DFT results

When K2NiF4-type Pr2NiO4 is calculated with r²SCAN+U, the shear modulus G is 83 GPa and the Young's modulus (Y) is 214 GPa.